Crystal & Space group & Method & Bulk modulus B$_{0}$ [GPa] \\
\hline
MgMnFe & Amm2, #38 & r²SCAN & 67 \\